DFT results

r²SCAN and r²SCAN+rVV10 run on Ag₂BaSe₄Si (I222) finished: electronic permittivity = 6.61, ionic permittivity = 4.99, refractive index = 2.57, birefringence = 0.220, reflectance below the gap = 0.194, electronic polarisability = 32.1 Å³ per formula unit
DFT-HSE06 run on Au₂In₂SSe₃ (C2) finished: electronic permittivity = 7.40, refractive index = 2.72, birefringence = 0.086, reflectance below the gap = 0.214, electronic polarisability = 33.7 Å³ per formula unit
DFT-HSE06 run on MoO₆W (P2₁/c) finished: electronic permittivity = 8.16, refractive index = 2.86, birefringence = 0.051, reflectance below the gap = 0.232, electronic polarisability = 17.3 Å³ per formula unit
r²SCAN and r²SCAN+rVV10 run on Ba₃S₄Sn (Pmm2) finished: electronic permittivity = 6.11, ionic permittivity = 25.1, refractive index = 2.47, birefringence = 0.233, reflectance below the gap = 0.180, electronic polarisability = 37.0 Å³ per formula unit
DFT-r2SCAN run on α-F₃Ga finished: electronic permittivity = 2.23, ionic permittivity = 3.86, refractive index = 1.49, birefringence = 0.009, reflectance below the gap = 0.039, electronic polarisability = 3.19 Å³ per formula unit [experimental value: refractive index = 1.438 (at 589 nm)]
r²SCAN and r²SCAN+rVV10 run on AlSe₃Y (Ama2) finished: electronic permittivity = 5.23, ionic permittivity = 3.76, refractive index = 2.29, birefringence = 0.285, reflectance below the gap = 0.153, electronic polarisability = 20.1 Å³ per formula unit
DFT-HSE06 run on In2Ga4O9 (P-3c1) finished: electronic permittivity = 3.99, refractive index = 2.00, birefringence = 0.036, reflectance below the gap = 0.111, electronic polarisability = 19.0 Å³ per formula unit
r²SCAN+U and HSE06 run on CoLi₂O₈S₂ (P2₁/c) finished: electronic permittivity = 2.49, ionic permittivity = 3.31, refractive index = 1.58, birefringence = 0.013, reflectance below the gap = 0.050, electronic polarisability = 11.9 Å³ per formula unit
DFT-HSE06 run on AgGaGeSe₄ (I4̄) finished: electronic permittivity = 6.72, refractive index = 2.59, birefringence = 0.018, reflectance below the gap = 0.196, electronic polarisability = 27.8 Å³ per formula unit
DFT-HSE06 run on Al₂GeTe₄ (I4̄) finished: electronic permittivity = 8.82, refractive index = 2.97, birefringence = 0.262, reflectance below the gap = 0.246, electronic polarisability = 40.2 Å³ per formula unit
r²SCAN+U and HSE06 run on Ag₃F₆Ni (P2₁/c) finished: electronic permittivity = 3.46, ionic permittivity = 4.54, refractive index = 1.86, birefringence = 0.278, reflectance below the gap = 0.091, electronic polarisability = 14.4 Å³ per formula unit
r²SCAN+rVV10 and HSE06 run on As₂F₁₂Pd (P1̄) finished: electronic permittivity = 2.26, ionic permittivity = 2.11, refractive index = 1.50, birefringence = 0.030, reflectance below the gap = 0.041, electronic polarisability = 13.0 Å³ per formula unit